According to DFT (r2SCAN), Mg2ScTaO6 in R3 has a calculated least direct gap of 5.11 eV.
According to hybrid DFT (HSE06), orthorhombic K₂CdSiS₄ in Pmmn has a calculated least direct gap of 3.75 eV and a density of 2.35 g/cm³.
Experimentally, BiTeI (P3m1) has an optical gap of 0.45 eV (295 K, indirect edge, includes energy of participating phonon, absorption edge). Experimentally, BiTeI (P-3m1) has a band gap of 0.38 eV. At the hybrid DFT (HSE06) level, trigonal BiTeI in P3m1 shows a calculated least direct gap of 1.62 eV and a calculated band gap with spin-orbit coupling of 0.34 eV.
According to r2SCAN+rVV10, tetragonal WOF₄ in I4 has a calculated least direct gap of 5.13 eV.
At the DFT (r2SCAN) level, orthorhombic PdSiS in Pca2₁ shows a calculated least direct gap of 1.02 eV.
According to hybrid DFT (HSE06), rhombohedral TlFeO₂ in R32 has a calculated least direct gap of 3.68 eV and a density of 7.44 g/cm³.
At the hybrid DFT (HSE06) level, monoclinic Na₃LaI₆ in C2 shows a calculated least direct gap of 4.34 eV.
At the hybrid DFT (HSE06) level, trigonal Li₄BiS₂Br₃ in P3m1 shows a calculated least direct gap of 2.53 eV.